DFT results

Q: What does HSE06 with spin-orbit coupling where it matters give for Pb3La2Sn3S12 [Pmc21]?
A: The effective mass of electrons is 0.29 m0.